First-principles data

| formula | functional | remark | log10 k at 100 °C (high-pressure limit, k in cm³ molecule⁻¹ s⁻¹) | log10 k at 200 °C (high-pressure limit, k in cm³ molecule⁻¹ s⁻¹) | log10 k at 300 °C (high-pressure limit, k in cm³ molecule⁻¹ s⁻¹) | log10 k at 400 °C (high-pressure limit, k in cm³ molecule⁻¹ s⁻¹) |
|---|---|---|---|---|---|---|
| the gas-phase protolysis SiH2ClN(CH3)2 + HCl → SiHCl2N(CH3)2 + H2 | transition-state theory with Eckart tunneling on CCSD(T)//ωB97X-D3(BJ) | the same calculation in ωB97M-V missed its lab check on rates | -32.8 | -28.6 | -25.8 | -23.8 |